First-principles data

Si3Sr5 (I4/mcm), (001) biaxial strain, ε = +1.5% | DFT (PBE) | strain energy per atom 3.054 meV/atom | average in-plane stress (tensile positive) 0.894 GPa
FeMnNi6 (P4/mmm), (001) biaxial strain, ε = -1.2% | PET-OMat-S (machine-learned potential) | strain energy per atom 2.398 meV/atom | average in-plane stress (tensile positive) -2.947 GPa
AlF3 (Pm-3m), (001) biaxial strain, ε = -1% | DFT (LDA) | strain energy per atom 3.332 meV/atom | average in-plane stress (tensile positive) -3.986 GPa
HfO9Sr3Ti2 (P4/mmm), uniaxial strain ε = +1.2% along [001] | SevenNet-0 (machine-learned potential) | strain energy per atom 1.495 meV/atom | applied uniaxial stress (σ > 0 for tension) 3.051 GPa